ωB97X-D3(BJ) predicts that gaseous Al(CH2tBu)Cl2⁻ (doublet, anion of: dichloro(neopentyl)aluminium) has a Hirshfeld charge on the Al atom of 0.12 e, a Hirshfeld charge on the neopentyl ligand of -0.38 e, a Hirshfeld charge on each Cl atom of -0.37 e, a Hirshfeld spin population on the Al atom of 0.71, a Hirshfeld spin population on the neopentyl ligand of 0.16 and a Hirshfeld spin population on each Cl atom of 0.07.
ωB97X-D3(BJ) predicts that gaseous AlMe3(PH3)⁻ (doublet, anion of: trimethyl(phosphine)aluminium) (remark: the ion is at best metastable) has a Hirshfeld charge on the Al atom of 0.35 e, a Hirshfeld charge on each methyl ligand of -0.33 e, a Hirshfeld charge on the phosphine ligand of -0.38 e, a Hirshfeld spin population on the Al atom of 0.16, a Hirshfeld spin population on each methyl ligand of 0.04 and a Hirshfeld spin population on the phosphine ligand of 0.77.
ωB97X-D3(BJ) predicts that gaseous AlF (name: aluminium monofluoride) has a Hirshfeld charge on the Al atom of 0.32 e and a Hirshfeld charge on the F atom of -0.32 e.
ωB97X-D3(BJ) predicts that gaseous AlMe(iPr)⁺ (singlet, cation of: isopropyl(methyl)aluminium) has a Hirshfeld charge on the Al atom of 0.91 e, a Hirshfeld charge on the methyl ligand of 0.00 e and a Hirshfeld charge on the isopropyl ligand of 0.08 e.
ωB97X-D3(BJ) gives gaseous AlMe(iPr) (name: isopropyl(methyl)aluminium) a Hirshfeld charge on the Al atom of 0.36 e, a Hirshfeld charge on the methyl ligand of -0.19 e, a Hirshfeld charge on the isopropyl ligand of -0.17 e, a Hirshfeld spin population on the Al atom of 0.77, a Hirshfeld spin population on the methyl ligand of 0.10 and a Hirshfeld spin population on the isopropyl ligand of 0.13.
ωB97X-D3(BJ) predicts that gaseous AlMe2(OMe)⁻ (doublet, anion of: methoxodimethylaluminium) (remark: the ion is at best metastable) has a Hirshfeld charge on the Al atom of 0.11 e, a Hirshfeld charge on each methyl ligand of -0.34 e, a Hirshfeld charge on the methoxo ligand of -0.42 e, a Hirshfeld spin population on the Al atom of 0.75, a Hirshfeld spin population on each methyl ligand of 0.09 and a Hirshfeld spin population on the methoxo ligand of 0.07.
ωB97X-D3(BJ) gives gaseous AlH2(hmds) (name: (bis(trimethylsilyl)amido)dihydridoaluminium) a Hirshfeld charge on the Al atom of 0.51 e, a Hirshfeld charge on each lone H on the central Al of -0.16 e and a Hirshfeld charge on the bis(trimethylsilyl)amido ligand of -0.18 e.
ωB97X-D3(BJ) predicts that gaseous AlCl2(NSi2H6)⁺ (doublet, cation of: dichloro(disilylamido)aluminium) has a Hirshfeld charge on the Al atom of 0.65 e, a Hirshfeld charge on each Cl atom of -0.09 e, a Hirshfeld charge on the disilylamido ligand of 0.53 e, a Hirshfeld spin population on the Al atom of 0.04, a Hirshfeld spin population on each Cl atom of 0.01 and a Hirshfeld spin population on the disilylamido ligand of 0.94.
ωB97X-D3(BJ) gives gaseous AlMe(NMe2)⁺ (singlet, cation of: (dimethylamido)(methyl)aluminium) a Hirshfeld charge on the Al atom of 0.92 e, a Hirshfeld charge on the methyl ligand of 0.03 e and a Hirshfeld charge on the dimethylamido ligand of 0.05 e.
ωB97X-D3(BJ) gives gaseous AlCl2(OPh)⁺ (doublet, cation of: dichloro(phenoxo)aluminium) a Hirshfeld charge on the Al atom of 0.68 e, a least positive Hirshfeld charge on one Cl atom of -0.12 e, a most positive Hirshfeld charge on one Cl atom of -0.11 e, a Hirshfeld charge on the phenoxo ligand of 0.56 e, a Hirshfeld spin population on the Al atom of 0.02 and a Hirshfeld spin population on each Cl atom of 0.00.
ωB97X-D3(BJ) gives gaseous AlH2(tBu)⁻ (doublet, anion of: (tert-butyl)dihydridoaluminium) a Hirshfeld charge on the Al atom of -0.07 e, a Hirshfeld charge on each lone H on the central Al of -0.24 e, a Hirshfeld charge on the tert-butyl ligand of -0.45 e, a Hirshfeld spin population on the Al atom of 0.79, a Hirshfeld spin population on each lone H on the central Al of 0.04 and a Hirshfeld spin population on the tert-butyl ligand of 0.13.
ωB97X-D3(BJ) predicts that gaseous AlH(CF3)⁺ (singlet, rearranged, cation of: hydrido(trifluoromethyl)aluminium) has a Hirshfeld charge on the Al atom of 0.85 e and a Hirshfeld charge on the H atom of -0.07 e.